Relaxed structures from a DFT study of an O vacancy holding one H in amorphous In-Mg-Zn oxide (In:Mg:Zn = 3:1:2)

They can include metastable forms and reference structures, such as a clean host or a free molecule. Learned potentials proposed many of the starting structures, and made any amorphous part.

A periodic cell (In36Mg12O90Zn24), relaxed in r2SCAN:
162
Lattice="12.8256 0 0 0 12.8256 0 0 0 12.8256" pbc="T T T"
Zn 2.074 3.021 0.115
In 1.683 10.075 0.053
O 4.438 11.784 0.266
O 9.817 11.64 0.486
O 11.749 7.72 0.694
In 3.158 5.716 0.918
Zn 6.449 5.604 0.995
In 5.909 8.575 1.018
In 10.847 9.731 0.977
O 2.114 1.33 1.211
In 12.191 2.606 1.241
In 11.036 5.706 1.165
O 7.556 7.288 1.194
O 12.629 10.681 1.265
Mg 0.559 12.58 1.25
O 10.402 3.68 1.401
O 7.51 4.044 1.435
O 7.254 10.383 1.439
O 6.957 0.497 1.499
O 4.848 6.779 1.509
In 9.555 0.559 1.796
O 1.783 9.085 1.849
O 2.767 3.866 1.914
O 11.777 0.729 2.051
Zn 0.514 7.466 2.065
In 5.624 11.709 2.109
Zn 6.816 2.313 2.246
O 12.531 5.688 2.571
O 4.96 9.472 2.624
In 3.478 1.877 2.749
O 2.242 6.523 2.713
O 9.814 9.13 2.715
Zn 8.603 7.537 2.796
O 9.799 6.051 2.924
In 3.285 8.298 3.016
O 8.694 2.071 3.071
O 0.187 2.943 3.137
O 1.286 12.154 3.162
O 4.209 12.684 3.195
O 5.277 2.644 3.268
In 8.952 4.121 3.3
In 8.488 10.605 3.347
In 1.431 4.623 3.429
In 0.58 10.202 3.363
O 12.463 8.344 3.647
O 9.511 12.322 3.586
In 0.398 1.052 3.865
O 6.575 10.996 4.073
In 11.469 6.168 4.394
O 7.383 7.484 4.357
O 2.482 9.882 4.514
Mg 8.836 0.959 4.638
O 2.448 1.459 4.608
In 5.941 8.97 4.556
Mg 10.925 9.192 4.57
O 7.385 4.073 4.74
In 2.929 12.081 4.736
O 4.246 7.746 4.827
Mg 6.137 2.54 4.975
O 10.272 4.296 5.021
O 2.806 4.523 5.048
O 11.96 10.876 4.952
O 0.085 4.857 5.181
Zn 6.83 5.778 5.344
O 9.095 9.779 5.266
O 7.105 0.889 5.536
Mg 3.951 5.965 5.517
Zn 11.832 3.197 5.633
O 12.451 1.293 5.756
O 10.785 7.543 5.793
Zn 8.841 7.915 5.837
Mg 3.139 2.795 5.896
Zn 11.142 12.456 5.906
Zn 3.115 8.878 6.032
In 6.322 11.739 6.009
O 9.884 1.084 6.284
O 4.345 12.171 6.445
O 4.975 2.607 6.537
O 5.983 9.649 6.507
O 1.551 11.897 6.462
Zn 0.133 10.56 6.585
O 5.425 5.514 6.713
O 8.201 6.214 6.663
In 1.363 5.019 6.783
In 9.445 4.508 6.973
O 2.809 6.62 7.016
Zn 1.103 0.926 7.122
Zn 9.312 10.417 7.109
O 1.827 3.078 7.314
In 8.109 1.15 7.431
O 7.882 11.729 7.453
O 11.243 3.541 7.567
O 11.025 11.323 7.631
Zn 4.696 1.077 7.701
Mg 5.987 3.824 7.68
O 0.181 9.052 7.744
Mg 11.321 7.65 7.84
O 3.183 9.346 7.847
O 0.092 6.279 7.891
O 7.966 3.324 7.969
O 9.218 8.673 8.017
Zn 11.155 1.686 8.116
In 2.962 11.505 8.104
Zn 1.545 7.69 8.199
Zn 5.147 9.218 8.183
O 2.912 0.814 8.335
In 4.284 6.138 8.531
In 8.016 7.032 8.509
O 10.043 5.883 8.639
O 6.383 0.893 8.684
O 0.054 1.162 8.809
Mg 11.974 4.896 8.881
O 5.85 7.531 9.019
O 9.506 1.061 9.126
Mg 1.807 2.361 9.181
O 4.951 4.312 9.268
Zn 10.201 12.051 9.287
O 5.069 10.835 9.381
In 6.975 11.825 9.37
In 12.661 10.16 9.555
O 1.476 11.402 9.556
O 2.563 6.701 9.735
Mg 8.66 2.724 9.811
O 0.559 3.782 9.811
O 11.309 8.559 9.839
Mg 9.453 9.047 10.084
O 8.742 10.896 10.139
O 8.314 7.349 10.51
Zn 10.057 5.592 10.578
O 11.6 11.758 10.64
In 0.592 0.179 10.669
O 10.149 3.581 10.781
O 12.074 5.835 10.767
Zn 6.316 7.304 10.962
O 2.119 1.673 11.075
Zn 12.053 3.071 11.127
In 1.375 5.188 11.081
Zn 2.635 7.908 11.198
O 0.886 9.101 11.185
O 7.318 2.974 11.267
In 5.203 3.833 11.274
In 12.247 7.697 11.516
In 4.92 10.595 11.461
O 6.704 12.046 11.475
O 5.963 5.694 11.913
O 6.409 9.114 11.865
Zn 10.631 0.087 12
O 3.205 4.399 11.989
O 12.105 1.338 12.082
O 9.578 9.105 12.214
O 3.55 9.218 12.18
In 6.867 1.13 12.316
O 4.929 1.95 12.271
In 8.15 10.701 12.322
In 3.294 0.562 12.413
O 1.557 12.06 12.413
O 9.583 5.703 12.476
O 1.676 6.715 12.513
Zn 8.693 7.41 12.48
O 9.097 1.37 12.676
In 8.935 3.575 12.659
O 0.28 3.907 12.71

A periodic cell (HIn36Mg12O89Zn24, charge +1), relaxed in r2SCAN:
162
Lattice="12.8256 0 0 0 12.8256 0 0 0 12.8256" pbc="T T T"
Zn 2.114 2.976 0.117
In 1.684 10.054 0.079
O 4.455 11.741 0.283
O 9.783 11.574 0.539
O 11.763 7.648 0.632
In 3.142 5.694 0.915
Zn 6.44 5.582 0.985
In 5.876 8.545 1.004
In 10.854 9.66 0.955
O 2.13 1.309 1.214
In 12.211 2.597 1.244
In 10.957 5.715 1.206
O 7.54 7.263 1.173
O 12.607 10.679 1.226
Mg 0.474 12.609 1.174
O 10.422 3.661 1.396
O 7.225 10.344 1.445
O 6.929 0.475 1.525
O 7.498 4.023 1.458
O 4.828 6.749 1.503
In 9.549 0.532 1.822
O 2.739 3.85 1.918
O 1.743 9.056 1.855
Zn 0.471 7.449 2.075
In 5.609 11.68 2.127
O 11.733 0.737 2.165
Zn 6.757 2.289 2.254
O 12.494 5.658 2.57
O 4.936 9.446 2.618
O 2.205 6.509 2.675
O 9.802 9.088 2.7
In 3.435 1.869 2.792
Zn 8.565 7.521 2.78
O 9.752 6.024 2.952
In 3.26 8.279 3.005
O 8.648 2.052 3.067
O 0.251 2.901 3.109
O 1.276 12.154 3.133
O 4.2 12.696 3.203
O 5.239 2.655 3.313
In 8.923 4.085 3.323
In 0.551 10.214 3.35
In 8.468 10.569 3.313
In 1.414 4.62 3.426
O 12.435 8.354 3.62
O 9.466 12.288 3.6
In 0.308 0.996 3.861
O 6.557 10.96 4.07
O 7.349 7.436 4.341
In 11.449 6.14 4.408
In 5.926 8.939 4.542
Mg 10.905 9.197 4.546
O 2.468 9.866 4.487
Mg 8.772 0.927 4.621
O 2.405 1.427 4.721
In 2.924 12.026 4.698
O 4.219 7.735 4.816
O 7.429 4.027 4.851
O 11.928 10.896 4.941
Mg 6.139 2.511 5
O 10.274 4.272 5.015
O 2.797 4.545 5.041
O 0.074 4.823 5.175
O 9.062 9.741 5.254
Zn 6.816 5.757 5.361
O 7.061 0.839 5.547
Mg 3.955 5.971 5.526
Zn 11.811 3.17 5.65
O 12.462 1.291 5.808
O 10.789 7.548 5.773
Zn 8.838 7.877 5.788
Mg 3.19 2.857 5.88
Zn 11.088 12.489 5.91
Zn 3.116 8.889 6.012
In 6.317 11.684 6.012
O 9.846 1.125 6.229
O 1.54 11.883 6.415
O 4.334 12.125 6.445
O 5.95 9.607 6.502
O 4.973 2.583 6.555
Zn 0.061 10.615 6.612
O 5.414 5.473 6.716
O 8.205 6.218 6.657
Zn 1.382 1.041 6.758
In 1.363 5.036 6.759
In 9.35 4.434 6.917
O 2.81 6.598 7.022
Zn 9.313 10.379 7.094
O 1.788 3.053 7.296
In 8.109 1.101 7.421
O 7.883 11.682 7.455
O 11.233 3.568 7.559
O 11.01 11.348 7.605
Zn 4.711 1.005 7.65
Mg 5.975 3.791 7.704
O 0.082 6.328 7.827
Mg 11.35 7.778 7.787
O 0.172 9.096 7.77
O 3.15 9.334 7.835
O 7.939 3.27 7.984
O 9.334 8.653 8.04
In 2.911 11.476 8.065
O 2.858 0.802 8.223
Zn 1.576 7.729 8.187
Zn 5.125 9.191 8.189
Zn 11.151 1.805 8.307
In 4.299 6.121 8.538
In 8.069 7.032 8.514
O 6.374 0.836 8.675
Mg 11.827 5.04 8.733
O 9.941 5.78 8.688
O 5.863 7.516 8.997
O 9.511 1.036 9.11
Mg 1.929 2.284 9.174
O 4.931 4.279 9.283
Zn 10.179 12.012 9.278
O 5.04 10.807 9.388
In 6.969 11.77 9.373
O 12.712 1.797 9.485
H 1.441 4.154 9.485
O 1.369 11.494 9.469
In 12.666 10.115 9.634
O 2.616 6.766 9.715
Mg 8.616 2.674 9.822
O 11.369 8.45 9.905
Mg 9.51 9.007 10.127
O 8.754 10.858 10.142
O 8.293 7.38 10.507
Zn 10.099 5.45 10.605
O 12.177 5.625 10.618
O 11.6 11.761 10.623
In 0.618 0.171 10.755
O 10.144 3.449 10.817
Zn 6.314 7.292 10.939
In 1.492 5.069 10.988
O 2.211 1.633 11.056
Zn 11.959 2.751 11.119
Zn 2.684 7.896 11.21
O 0.922 9.073 11.199
O 7.319 2.933 11.293
In 5.236 3.807 11.289
In 12.411 7.494 11.487
In 4.911 10.563 11.468
O 6.704 12.008 11.473
O 5.986 5.678 11.899
O 6.397 9.093 11.861
O 3.258 4.373 12.035
Zn 10.628 12.776 12.058
O 9.558 9.07 12.227
O 3.567 9.175 12.248
In 6.874 1.076 12.337
O 12.164 1.107 12.347
O 4.955 1.933 12.311
In 8.128 10.646 12.334
O 9.582 5.654 12.449
O 1.617 6.624 12.413
Zn 8.673 7.365 12.449
O 1.612 12.028 12.412
In 3.343 0.535 12.455
O 0.306 3.699 12.47
O 9.106 1.311 12.694
In 8.925 3.514 12.691

A periodic cell (HIn36Mg12O89Zn24, charge +1), relaxed in HSE06:
162
Lattice="12.8256 0 0 0 12.8256 0 0 0 12.8256" pbc="T T T"
Zn 2.142 3.007 0.136
In 1.681 10.072 0.083
O 4.485 11.769 0.266
O 9.786 11.564 0.548
O 11.752 7.626 0.627
Zn 6.475 5.565 0.936
In 3.143 5.714 0.92
In 5.894 8.51 1.013
In 10.863 9.654 0.963
O 2.182 1.333 1.211
In 12.221 2.599 1.231
In 10.954 5.709 1.237
O 7.571 7.257 1.163
O 12.595 10.694 1.217
Mg 0.464 12.619 1.171
O 10.448 3.66 1.385
O 4.869 6.703 1.425
O 6.891 0.484 1.523
O 7.522 4.007 1.455
O 7.219 10.345 1.453
In 9.576 0.53 1.83
O 2.753 3.887 1.931
O 1.743 9.105 1.864
Zn 0.46 7.48 2.094
In 5.604 11.681 2.119
O 11.735 0.759 2.173
Zn 6.754 2.293 2.257
O 12.48 5.691 2.617
O 4.936 9.404 2.598
O 2.205 6.547 2.658
O 9.793 9.082 2.687
In 3.447 1.882 2.794
Zn 8.579 7.498 2.78
O 9.745 5.984 2.973
O 8.653 2.045 3.058
O 0.295 2.919 3.058
In 3.212 8.334 3.053
O 1.263 12.194 3.132
O 4.208 12.699 3.203
O 5.236 2.658 3.32
In 8.903 4.064 3.345
In 8.465 10.556 3.304
In 1.419 4.648 3.422
In 0.55 10.266 3.35
O 12.452 8.434 3.596
O 9.431 12.28 3.581
In 0.315 1.042 3.847
O 6.558 10.921 4.072
In 11.422 6.075 4.442
O 7.371 7.418 4.357
In 5.947 8.895 4.478
Mg 10.909 9.202 4.522
O 2.525 9.94 4.488
Mg 8.7 0.9 4.594
O 2.406 1.456 4.707
In 2.909 12.076 4.688
O 4.222 7.718 4.786
O 7.415 4.008 4.851
O 11.91 10.912 4.928
Mg 6.114 2.508 5.01
O 2.778 4.568 5.042
O 10.245 4.262 5.05
O 0.064 4.784 5.187
O 9.051 9.711 5.237
Zn 6.818 5.739 5.386
O 7.007 0.815 5.541
Mg 3.935 5.99 5.552
Zn 11.782 3.155 5.69
O 10.823 7.545 5.745
O 12.439 1.295 5.772
Zn 8.875 7.845 5.801
Mg 3.18 2.881 5.879
Zn 11.052 12.513 5.876
Zn 3.42 9.112 6.002
In 6.236 11.672 5.984
O 9.776 1.118 6.175
O 5.6 9.616 6.399
O 1.506 11.919 6.409
O 4.286 12.158 6.447
O 4.951 2.581 6.562
Zn 0.02 10.648 6.611
O 5.406 5.46 6.713
O 8.219 6.196 6.682
Zn 1.359 1.071 6.754
In 1.353 5.035 6.762
In 9.325 4.395 6.947
O 2.822 6.526 7.077
Zn 9.291 10.372 7.071
O 1.776 3.054 7.298
In 8.089 1.064 7.398
O 7.792 11.611 7.416
O 11.221 3.572 7.589
O 10.965 11.364 7.564
Zn 4.701 1.006 7.665
Mg 5.964 3.783 7.698
O 0.075 6.359 7.792
Mg 11.404 7.843 7.754
O 0.173 9.142 7.789
O 3.117 9.364 7.862
O 7.918 3.234 7.981
O 9.356 8.626 8.011
In 2.843 11.497 8.047
Zn 1.629 7.772 8.125
O 2.846 0.801 8.237
Zn 5.1 9.18 8.256
Zn 11.143 1.853 8.421
In 8.123 7.002 8.539
In 4.304 6.09 8.557
O 6.386 0.807 8.669
Mg 11.814 5.094 8.707
O 9.889 5.7 8.74
O 5.866 7.496 8.977
O 9.497 1.021 9.084
Mg 1.937 2.28 9.185
O 4.932 4.254 9.283
Zn 10.19 11.999 9.263
O 5.099 10.776 9.428
In 6.984 11.758 9.379
O 12.735 1.796 9.514
H 1.466 4.152 9.489
O 1.365 11.488 9.497
O 2.637 6.771 9.727
In 12.679 10.105 9.671
Mg 8.599 2.643 9.825
O 11.377 8.449 9.912
Mg 9.523 9.015 10.124
O 8.764 10.853 10.121
O 8.284 7.438 10.501
Zn 10.149 5.362 10.64
O 12.201 5.618 10.598
O 11.61 11.771 10.608
In 0.637 0.169 10.774
O 10.153 3.38 10.835
Zn 6.321 7.295 10.922
In 1.536 5.084 10.973
O 2.224 1.616 11.053
Zn 12.004 2.753 11.141
Zn 2.657 7.913 11.213
O 0.887 9.071 11.241
O 7.339 2.899 11.309
In 5.252 3.796 11.28
In 12.405 7.474 11.492
In 4.933 10.559 11.491
O 6.75 11.998 11.481
O 6.06 5.641 11.842
O 6.384 9.078 11.889
O 3.283 4.391 12.038
Zn 10.648 12.757 12.072
O 9.571 9.081 12.233
O 3.537 9.22 12.216
In 6.873 1.059 12.345
O 4.968 1.928 12.274
O 12.186 1.09 12.366
O 1.617 6.616 12.405
Zn 8.703 7.355 12.43
In 8.139 10.634 12.35
O 1.623 12.04 12.433
In 3.354 0.546 12.454
O 0.33 3.698 12.479
O 9.605 5.636 12.46
O 9.112 1.295 12.727
In 8.939 3.479 12.705

A periodic cell (In36Mg12O90Zn24), relaxed in HSE06:
162
Lattice="12.8256 0 0 0 12.8256 0 0 0 12.8256" pbc="T T T"
In 1.686 10.093 0.058
Zn 2.111 3.05 0.162
O 4.461 11.808 0.24
O 9.817 11.641 0.494
O 11.732 7.709 0.697
In 3.162 5.734 0.924
Zn 6.47 5.595 0.96
In 5.931 8.556 1.04
In 10.844 9.732 0.986
O 2.175 1.346 1.198
In 12.191 2.612 1.214
In 11.009 5.72 1.208
O 7.576 7.284 1.194
Mg 0.55 12.586 1.247
O 12.612 10.692 1.268
O 10.423 3.692 1.391
O 7.533 4.038 1.43
O 7.242 10.394 1.445
O 6.925 0.514 1.489
O 4.871 6.756 1.458
In 9.575 0.564 1.802
O 2.793 3.9 1.935
O 1.776 9.119 1.85
O 11.778 0.752 2.044
Zn 0.498 7.492 2.093
In 5.623 11.72 2.099
Zn 6.819 2.323 2.246
O 12.513 5.713 2.606
O 4.965 9.437 2.626
O 2.241 6.554 2.703
O 9.797 9.133 2.707
In 3.492 1.868 2.755
Zn 8.6 7.529 2.809
O 9.783 6.028 2.955
In 3.254 8.339 3.033
O 8.704 2.073 3.068
O 0.243 2.95 3.068
O 1.268 12.186 3.162
O 4.2 12.667 3.187
O 5.278 2.626 3.276
In 8.933 4.111 3.323
In 1.433 4.644 3.419
In 0.564 10.242 3.364
In 8.482 10.602 3.353
O 12.471 8.396 3.642
O 9.48 12.326 3.575
In 0.411 1.092 3.849
O 6.573 10.978 4.074
In 11.447 6.121 4.427
O 7.377 7.482 4.371
In 5.936 8.957 4.55
O 2.486 9.924 4.496
Mg 8.793 0.954 4.626
O 2.456 1.469 4.6
Mg 10.927 9.19 4.562
O 7.364 4.07 4.729
In 2.919 12.099 4.729
O 4.219 7.761 4.828
O 11.944 10.882 4.945
Mg 6.125 2.539 4.982
O 2.79 4.544 5.045
O 10.242 4.297 5.058
O 0.073 4.817 5.179
O 9.094 9.761 5.256
Zn 6.83 5.77 5.365
O 7.078 0.879 5.541
Mg 3.932 5.984 5.53
O 12.435 1.299 5.719
Zn 11.795 3.185 5.671
O 10.795 7.533 5.78
Zn 8.853 7.899 5.842
Mg 3.138 2.811 5.887
Zn 11.112 12.477 5.867
Zn 3.158 8.96 6.019
In 6.299 11.729 6
O 9.851 1.097 6.254
O 4.329 12.163 6.432
O 4.964 2.608 6.538
O 5.922 9.651 6.483
O 1.525 11.901 6.452
Zn 0.066 10.586 6.618
O 5.407 5.506 6.706
O 8.198 6.207 6.694
In 1.358 5.009 6.767
In 9.434 4.504 7.013
O 2.806 6.582 7.045
Zn 1.086 0.939 7.104
Zn 9.297 10.41 7.095
O 1.818 3.073 7.298
In 8.104 1.135 7.422
O 7.856 11.712 7.44
O 11.229 3.541 7.595
O 11.003 11.342 7.59
Zn 4.699 1.066 7.691
Mg 5.979 3.822 7.676
Mg 11.326 7.659 7.85
O 0.169 9.062 7.778
O 3.179 9.376 7.84
O 0.086 6.274 7.858
O 7.961 3.31 7.973
O 9.243 8.663 8.015
In 2.916 11.514 8.08
Zn 11.152 1.697 8.165
Zn 1.542 7.677 8.184
Zn 5.144 9.224 8.197
O 2.91 0.803 8.313
In 4.285 6.125 8.536
In 8.041 7.04 8.528
O 6.393 0.87 8.672
O 10.035 5.873 8.661
O 0.057 1.158 8.808
Mg 12.002 4.901 8.877
O 5.848 7.516 9.005
O 9.502 1.048 9.112
Mg 1.811 2.344 9.168
O 4.95 4.307 9.264
Zn 10.209 12.031 9.271
O 5.117 10.812 9.412
In 6.988 11.819 9.374
In 12.676 10.133 9.604
O 1.469 11.389 9.56
O 2.574 6.702 9.74
Mg 8.663 2.706 9.816
O 0.589 3.786 9.801
O 11.313 8.549 9.878
Mg 9.463 9.052 10.099
O 8.748 10.892 10.132
O 8.301 7.388 10.51
Zn 10.102 5.549 10.592
O 11.611 11.758 10.623
In 0.605 0.169 10.663
O 10.164 3.551 10.791
O 12.11 5.829 10.752
O 2.132 1.632 11.038
Zn 6.313 7.308 10.952
Zn 12.09 3.062 11.12
In 1.41 5.173 11.077
Zn 2.618 7.914 11.205
O 0.863 9.095 11.229
O 7.342 2.953 11.278
In 5.215 3.827 11.26
In 12.257 7.666 11.538
In 4.938 10.588 11.473
O 6.742 12.046 11.479
O 6.005 5.667 11.875
O 6.391 9.1 11.897
Zn 10.649 0.075 12.01
O 3.228 4.405 11.998
O 12.121 1.325 12.079
O 3.522 9.256 12.149
O 4.94 1.946 12.221
O 9.572 9.12 12.234
In 6.868 1.124 12.314
In 8.155 10.704 12.338
In 3.302 0.569 12.392
O 1.558 12.068 12.427
O 9.607 5.7 12.477
O 1.684 6.696 12.504
Zn 8.706 7.406 12.469
O 9.107 1.367 12.705
In 8.952 3.559 12.665
O 0.316 3.883 12.697

A periodic cell (HIn36Mg12O89Zn24, net moment 1 μB), relaxed in r2SCAN:
162
Lattice="12.8256 0 0 0 12.8256 0 0 0 12.8256" pbc="T T T"
O 0.034 3.935 0.046
Zn 1.884 3.066 0.091
In 1.755 10.111 0.126
O 4.457 11.835 0.236
O 9.793 11.577 0.511
O 11.824 7.635 0.686
In 3.067 5.694 0.925
In 5.769 8.562 0.894
In 10.906 9.663 0.945
Zn 6.374 5.614 0.973
Mg 0.417 12.645 1.115
O 2.056 1.366 1.204
In 11.086 5.619 1.206
O 7.47 7.306 1.151
O 12.641 10.696 1.21
In 12.039 2.498 1.299
O 7.42 4.056 1.425
O 7.192 10.353 1.4
O 6.921 0.487 1.495
O 10.288 3.648 1.453
O 4.777 6.749 1.452
In 9.455 0.516 1.777
O 2.654 3.869 1.909
O 1.768 9.08 1.878
In 5.585 11.691 2.098
O 11.659 0.665 2.209
Zn 6.712 2.313 2.225
Zn 0.465 7.487 2.164
O 4.926 9.44 2.575
In 3.413 1.891 2.735
O 12.499 5.703 2.687
O 2.193 6.512 2.722
Zn 8.592 7.489 2.7
O 9.822 9.072 2.67
O 9.772 6.012 2.934
O 8.574 2.053 3.024
In 3.248 8.289 3.042
O 0.106 2.93 3.149
O 1.306 12.186 3.109
O 4.222 12.725 3.203
O 5.202 2.688 3.279
In 8.899 4.084 3.295
In 8.451 10.52 3.258
In 0.594 10.276 3.376
In 1.37 4.584 3.472
O 9.384 12.261 3.544
O 12.486 8.448 3.659
In 0.343 1.022 3.834
O 6.561 10.951 4.048
O 7.375 7.43 4.287
In 5.949 8.922 4.447
Mg 8.644 0.887 4.535
In 11.413 6.081 4.466
O 2.558 9.98 4.509
O 2.404 1.474 4.614
Mg 10.943 9.228 4.559
In 2.92 12.143 4.744
O 7.364 4.038 4.769
O 4.243 7.716 4.8
Mg 6.084 2.526 4.982
O 10.217 4.287 5.031
O 11.953 10.938 4.954
O 2.769 4.476 5.087
O 9.059 9.711 5.228
O 0.048 4.777 5.261
Zn 6.821 5.762 5.317
Mg 3.916 5.95 5.504
O 6.998 0.859 5.556
Zn 11.713 3.119 5.64
O 12.378 1.285 5.707
Zn 8.873 7.83 5.666
O 10.815 7.553 5.785
Zn 11.034 12.532 5.831
Mg 3.139 2.749 5.925
O 9.778 1.146 6.044
Zn 3.419 9.131 6.002
In 6.254 11.715 5.97
O 5.65 9.644 6.386
O 1.547 12 6.541
O 4.315 12.239 6.474
O 4.964 2.586 6.583
O 8.209 6.246 6.628
O 5.431 5.491 6.669
Zn 0.04 10.699 6.674
In 1.377 4.957 6.82
In 9.387 4.479 6.967
O 2.831 6.522 7.048
Zn 0.921 0.979 7.051
Zn 9.332 10.39 7.054
In 8.229 1.118 7.376
O 1.842 2.964 7.411
O 7.846 11.65 7.387
O 10.982 11.399 7.528
O 11.235 3.568 7.569
Mg 6.003 3.822 7.667
Zn 4.89 1.066 7.783
Mg 11.38 7.742 7.841
O 0.165 9.122 7.783
O 0.163 6.31 7.907
O 3.16 9.366 7.862
O 7.955 3.314 7.963
Zn 1.655 7.799 8.065
O 9.404 8.732 8.104
Zn 5.137 9.216 8.226
In 2.972 11.553 8.16
In 8.103 7.153 8.446
In 4.387 6.157 8.478
O 10.047 5.913 8.606
Zn 11.379 2.011 8.714
O 3.338 0.694 8.783
O 6.626 0.926 8.763
Mg 11.845 5.024 8.789
O 0.26 1.124 8.862
O 5.968 7.561 8.954
O 9.656 1.118 9.114
Mg 2.099 2.129 9.205
Zn 10.285 12.063 9.234
O 4.969 4.316 9.261
O 5.15 10.815 9.371
In 7.071 11.785 9.357
O 1.508 11.394 9.63
O 2.784 6.899 9.7
In 12.774 10.065 9.706
Mg 8.532 2.641 9.812
H 12.434 3.15 9.799
O 11.459 8.406 9.985
O 8.834 10.888 10.137
Mg 9.616 9.035 10.158
Zn 9.82 5.651 10.538
O 8.412 7.264 10.496
O 11.628 11.721 10.622
In 1.768 5.204 10.693
O 12.315 5.581 10.654
In 0.588 0.178 10.755
O 9.93 3.666 10.809
Zn 6.394 7.295 10.914
O 2.011 1.812 11.162
Zn 11.893 3.588 11.248
O 7.251 2.937 11.292
In 5.221 3.827 11.275
Zn 2.772 7.973 11.26
O 1.003 9.059 11.292
In 4.959 10.642 11.446
O 6.744 12.015 11.454
In 12.521 7.433 11.567
O 6.449 9.111 11.78
O 6.005 5.7 11.857
O 3.237 4.362 12.023
Zn 10.639 12.815 12.042
O 9.586 9.076 12.228
In 6.835 1.085 12.31
O 4.916 1.944 12.275
O 1.704 6.621 12.332
O 3.696 9.211 12.337
In 8.154 10.651 12.319
In 3.277 0.631 12.434
O 12.206 1.048 12.392
O 1.642 12.061 12.411
O 9.665 5.727 12.501
Zn 8.713 7.397 12.528
O 9.088 1.345 12.652
In 8.843 3.583 12.686

A periodic cell (HIn36Mg12O89Zn24, net moment 1 μB), relaxed in HSE06:
162
Lattice="12.8256 0 0 0 12.8256 0 0 0 12.8256" pbc="T T T"
O 0.1 3.905 0.024
Zn 1.93 3.066 0.093
In 1.754 10.124 0.119
O 4.486 11.842 0.22
O 9.79 11.573 0.529
O 11.814 7.63 0.682
Zn 6.413 5.597 0.925
In 3.069 5.698 0.932
In 5.774 8.536 0.916
In 10.901 9.664 0.959
Mg 0.419 12.654 1.111
O 2.128 1.377 1.19
In 11.039 5.647 1.244
O 7.475 7.306 1.161
O 12.625 10.71 1.2
In 12.059 2.512 1.276
O 7.443 4.031 1.414
O 4.8 6.708 1.374
O 7.179 10.359 1.412
O 6.896 0.497 1.486
O 10.321 3.653 1.455
In 9.486 0.522 1.795
O 2.666 3.896 1.924
O 1.758 9.119 1.874
In 5.589 11.702 2.09
O 11.664 0.698 2.216
Zn 6.718 2.316 2.225
Zn 0.444 7.507 2.175
O 4.916 9.4 2.578
In 3.42 1.889 2.747
O 12.471 5.723 2.711
O 2.184 6.547 2.696
Zn 8.579 7.482 2.718
O 9.802 9.073 2.663
O 8.585 2.044 3.031
O 9.746 5.991 2.969
O 0.156 2.936 3.103
In 3.196 8.34 3.077
O 1.286 12.218 3.115
O 4.212 12.704 3.195
O 5.2 2.666 3.28
In 8.886 4.065 3.303
In 8.446 10.518 3.266
In 0.57 10.319 3.359
In 1.363 4.608 3.46
O 9.359 12.26 3.54
O 12.487 8.506 3.637
In 0.343 1.056 3.836
O 6.555 10.925 4.051
O 7.364 7.438 4.301
In 5.933 8.905 4.437
Mg 8.623 0.879 4.539
In 11.381 6.032 4.492
O 2.545 10.005 4.511
O 2.409 1.481 4.614
Mg 10.941 9.224 4.552
O 7.341 4.033 4.746
In 2.912 12.156 4.737
O 4.213 7.721 4.796
O 11.94 10.94 4.949
Mg 6.071 2.519 4.98
O 10.187 4.269 5.06
O 2.738 4.5 5.083
O 9.067 9.702 5.223
O 0.031 4.758 5.27
Zn 6.817 5.753 5.321
Mg 3.89 5.962 5.512
O 6.979 0.846 5.558
O 12.374 1.289 5.702
Zn 11.688 3.113 5.688
Zn 8.88 7.825 5.682
O 10.829 7.541 5.769
Zn 11.022 12.531 5.829
Mg 3.12 2.773 5.923
Zn 3.459 9.187 6
In 6.245 11.699 5.961
O 9.748 1.128 6.05
O 5.615 9.633 6.367
O 1.526 12.001 6.532
O 4.305 12.202 6.454
O 4.943 2.581 6.569
O 8.193 6.244 6.637
O 5.41 5.476 6.654
Zn 0.02 10.691 6.667
In 1.358 4.965 6.823
In 9.364 4.479 6.992
Zn 0.908 0.974 7.067
O 2.826 6.5 7.072
Zn 9.321 10.381 7.054
In 8.204 1.106 7.378
O 1.831 2.993 7.414
O 7.82 11.625 7.382
O 10.971 11.397 7.523
O 11.207 3.57 7.597
Zn 4.866 1.038 7.747
Mg 5.982 3.805 7.657
Mg 11.395 7.761 7.845
O 0.176 9.126 7.797
O 0.163 6.305 7.936
O 3.164 9.385 7.866
O 7.936 3.298 7.959
Zn 1.671 7.804 8.063
O 9.418 8.715 8.094
In 2.926 11.55 8.139
Zn 5.148 9.221 8.234
In 4.417 6.152 8.462
In 8.146 7.129 8.464
O 10.004 5.883 8.594
O 3.273 0.696 8.696
O 6.593 0.881 8.728
Zn 11.357 2.009 8.716
Mg 11.824 5.037 8.804
O 0.235 1.144 8.883
O 5.992 7.547 8.935
O 9.634 1.112 9.106
Mg 2.072 2.132 9.197
Zn 10.281 12.057 9.234
O 4.96 4.31 9.253
O 5.189 10.789 9.406
In 7.078 11.774 9.362
O 1.49 11.4 9.628
O 2.85 6.899 9.708
In 12.769 10.074 9.719
Mg 8.566 2.661 9.81
H 12.577 3.281 9.771
O 11.466 8.444 9.995
O 8.835 10.882 10.13
Mg 9.619 9.04 10.163
O 8.443 7.286 10.499
Zn 9.914 5.664 10.589
O 11.635 11.74 10.616
In 1.887 5.192 10.687
O 12.037 5.654 10.695
In 0.601 0.181 10.767
O 9.969 3.638 10.823
Zn 6.42 7.289 10.896
O 2.044 1.784 11.145
Zn 11.943 3.652 11.229
O 7.289 2.906 11.289
In 5.268 3.807 11.251
Zn 2.756 7.985 11.26
O 0.993 9.058 11.304
In 4.988 10.625 11.466
O 6.78 12.005 11.461
In 12.521 7.437 11.57
O 6.077 5.66 11.807
O 6.443 9.085 11.815
O 3.3 4.364 12.035
Zn 10.663 12.799 12.068
O 4.944 1.921 12.203
O 9.587 9.088 12.244
In 6.857 1.072 12.309
O 1.696 6.588 12.291
O 3.676 9.237 12.319
In 8.16 10.648 12.342
In 3.304 0.626 12.424
O 12.238 1.019 12.418
O 1.661 12.066 12.419
Zn 8.711 7.4 12.525
O 9.611 5.703 12.558
O 9.107 1.338 12.688
In 8.874 3.562 12.688
